Simulation summary

We ran DFT-PBEsol on Tl3VSeS3 in R3m and found that its directional harmonic mean hole mass ⟨1/mh*⟩⁻¹ is 0.793 mₑ, its G_VRH is 9.10 GPa, its Young's modulus E in the Hill approximation is 24.63 GPa, its ω_max(Γ) of the simulation cell is 471.4 cm⁻¹, its ΔE_mix vs. I4̄3m Tl₃VS₄ and I4̄3m Tl₃VSe₄ is -1.307 meV/atom and its Poisson's ratio from the Hill-averaged bulk and shear moduli is 0.353.
We ran DFT-r2SCAN on HfVGa in Imma and found that its total EPC strength λ is 0.679 and its electron mean free path at 300 K is 1.905 nm.